* Mg5TiPd6 (space group Cmmm, #65): r²SCAN reflectance (450 nm) 57 %, reflectance (550 nm) 61 %, reflectance (633 nm) 67 %, reflectance (650 nm) 67 %
* SrCaPbCl6 (space group P42nm, #102): r2SCAN+rVV10 distance to the next valence band 0.00 eV
* Sc3Fe2Zn (space group P4/mmm, #123): r²SCAN site moments (Fe) 2.58 μB, site moments (Zn) -0.05 μB
* Ti3Cu3O (space group Fd-3m, #227): r²SCAN magnetisation 0.17 T, spin polarisation at Fermi level 12 %
* TiTa3Mo (space group Cm, #8): r²SCAN interband ε2 (3 eV) 17, interband ε2 (5 eV) 18
* AgH4Te (space group C2/m, #12): r2SCAN+rVV10 shifted to the HSE06 gap refractive index at long wavelengths 2.30, electronic permittivity 5.28, refractive index at 589 nm 2.40, birefringence at long wavelengths 0.299, birefringence at 589 nm 0.262, onset of direct absorption at 1 per μm 1.25 eV
* RbMnSn2Br8 (space group P-1, #2): r2SCAN+U+rVV10 formation energy -1.0 eV per atom
* K3CoCl5 (space group I4/mcm, #140): r2SCAN+U+rVV10 net magnetic moment 0.0 μB per atom
* Ti4Rh3Pt2 (space group C2/m, #12): r²SCAN interband ε2 (3 eV) 25, interband ε2 (5 eV) 11
* CaMg14Al (space group Amm2, #38): r²SCAN nearest neighbours (Mg–Al) 3.07 Å, nearest neighbours (Mg–Mg) 3.09 Å, nearest neighbours (Ca–Al) 3.19 Å
* Pt2AuZn8 (space group Immm, #71): r²SCAN width of hyperbolic range 0.00 eV, mean interband ε2 from 800 to 2500 nm 46
* SrGeTeO6 (space group P-31c): r²SCAN electron mass (in the ab plane) 0.43 m_e, electron mass (along c) 0.68 m_e